Compound  Space group  System  Theory  Result
Cu3N  Pm-3m  +1.5% biaxial strain in the (001) plane  PBEsol+U  ΔE vs. the undeformed cell 5.135 meV atom⁻¹; ⟨σ_∥⟩ (tension positive) 4.129 GPa
chalcopyrite CuBSe₂  -  -  PBEsol+D3  calculated direct band gap 1.545 eV
Au₃Zn₂Al  Cmmm  at 7.5 GPa  HSE06  lowest ω_opt(Γ) (< 0 if imaginary) 20.70 cm-1
α-Bi₂O₃  P2₁/c  under biaxial strain of +0.8% in the (001) plane  PBEsol  ΔE vs. the undeformed cell 0.795 meV atom⁻¹; ⟨σ_∥⟩ (tension positive) 0.947 GPa